DFT results

Within DFT (r2SCAN), an In atom (bonded to 6 O; 3.59 Å from the defect) at an O vacancy holding one H (charge -1; as H on metal; the missing O was bonded to 3 In and 1 Ga; nearest metals Zn at 1.4 Å, In at 1.8 Å, In at 2.3 Å, Ga at 3.0 Å and Ga at 3.5 Å) in a-InGaZnO$_{4}$ (low density, 5.53 g/cc) (remark: not checked against measurements; a learned potential made the glass; metals trap two of the electrons, and in HSE06 such forms are almost never as stable as charge +1; includes a lasting rearrangement of the glass; without the cell's charged background, about 0.2 eV higher per unit of positive charge; with the core hole its sign may differ) is found to have an initial-state In 1s binding-energy shift (relative to its element's mean in the defect-free film) of -0.27 eV and an initial-state In 1s binding-energy shift (relative to the same atom without the defect) of -0.03 eV.
An In atom (bonded to 6 O; 3.92 Å from the defect) at interstitial H (charge -1; as H on metal; nearest metals In at 1.8 Å, In at 2.7 Å, In at 2.7 Å, In at 3.1 Å and In at 3.1 Å) in amorphous In-Ga-Zn oxide (In:Ga:Zn = 10:1:1) was studied in DFT (r2SCAN) (remark: not checked against measurements; a learned potential made the glass; usually not the lowest form at this charge; without the cell's charged background, about 0.2 eV higher per unit of positive charge; with the core hole its sign may differ), where its initial-state In 1s binding-energy shift (relative to its element's mean in the defect-free film) equals -0.07 eV and its initial-state In 1s binding-energy shift (relative to the same atom without the defect) equals -0.02 eV.
Within DFT (r2SCAN), an In atom (bonded to 6 O; to 7 O without the defect; 3.61 Å from the defect) at an O vacancy (charge 0; the missing O was bonded to 3 In and 1 Zn; nearest metals Zn at 1.8 Å, In at 1.9 Å, In at 2.1 Å, In at 2.2 Å and In at 3.6 Å) in amorphous phase of In-Ga-Zn-O with 2:1:1 cation stoichiometry (remark: not checked against measurements; a learned potential made the glass; includes a lasting rearrangement of the glass; with the core hole its sign may differ) is found to have an initial-state In 1s binding-energy shift (relative to its element's mean in the defect-free film) of -0.46 eV and an initial-state In 1s binding-energy shift (relative to the same atom without the defect) of -0.23 eV.